Calculated properties

At the HSE06 hybrid DFT level, interstitial oxygen near the interface between amorphous Al2O3 and the underlying amorphous InGa3Zn2O8 (0.9 Å into the amorphous InGa3Zn2O8 from interface 2, bonded to 1 Al + 1 In + 1 O at charge +2, bonded to 1 Ga + 1 In + 1 Zn at charge -2) (remark: one site in one model; a metastable level; the glass itself may hold the carrier; includes a wider rearrangement of the stack; the defect moves or rebonds away from this site; not converged with the cell's size; its depth differs with its charge; this method missed its lab check) shows a defect level (0/-1) above E_V of a-InGa3Zn2O8 of 2.04 eV, a (0/-1) charge transition level below the CBM of amorphous InGa3Zn2O8 of 0.82 eV, a defect level (0/-1) above E_V of a-Al2O3 of 1.66 eV and a (0/-1) charge transition level below the CBM of amorphous Al2O3 of 3.78 eV.
At the HSE06 hybrid DFT level, oxygen vacancy near the a-HfO2/a-InGa3Zn2O8 interface (2.0 Å into the amorphous HfO2 from interface 2, at a site bonded to 3 Hf) (remark: one site in one model; one charge is only metastable; a charge may be bound only by the small cell; this method missed its lab check) shows a defect level (+1/0) above E_V of a-InGa3Zn2O8 of 3.83 eV, a (+1/0) charge transition level below the CBM of amorphous InGa3Zn2O8 of -0.97 eV, a defect level (+1/0) above E_V of a-HfO2 of 3.75 eV and a (+1/0) charge transition level below the CBM of amorphous HfO2 of 1.80 eV.